DFT results

LDA predicts that a B$_{\mathrm{N}}$ center in MAX-phase Ti$_2$AlN (1 out of 8) (remark: doubtful: it includes the strain energy of another functional's geometry) has a substitution energy of 3.8 eV.
When Al2O3 (C2/m) is measured, the band gap is 7.4 eV (θ). HSE06@PBE gives theta-alumina a calculated widest gap near the Fermi level of 6.241 eV and a calculated gap between filled and empty levels of 6.241 eV.
PBE predicts that a (110)-oriented zinc-blende SnGe surface (8.8 Å thick hydrogen-passivated film) has a surface energy relative to the bulk and H2 molecules of 0.415 J/m².
Measurements on MgSnO3 (phase not stated) find an optical gap of 3.38 eV (film, direct allowed, spray-deposited from 1:1 Mg:Sn solution, annealed at 500 C, Tauc plot). PBEsol gives ilmenite-type magnesium metastannate in #148 a calculated band gap of 2.7 eV.
PBEsol predicts that a (11-20)-oriented Ag$_3$Al$_4$ surface in #160 (7.3 Å thick) has a work function of 4.2 eV.
PBE predicts that Ge$_3$C in #115 has a volume of 18 Å³ per atom.
LDA predicts that a neutral Ba$_{\mathrm{i}}$ center in BaPbTi$_2$O$_6$ in #107 (vs. pure elements, 30 atoms/cell) (remark: doubtful: it includes the strain energy of another functional's geometry) has a formation energy of 5.4 eV.
HSE06@PBE predicts that a (100)-oriented Ga$_2$AlSb$_3$ surface in #119 (8.8 Å thick) has an electron affinity of 3.7 eV.